First-principles data

Q: What does PET-OMat-S (machine-learned potential) give for ZrTiI5Br (space group Cm, monoclinic) (remark: doubtful: it includes the strain energy of another functional's geometry)?
A: The ΔE_mix vs. Amm2 Zr2I5Br and Amm2 Ti2I5Br is -14.69 meV atom⁻¹.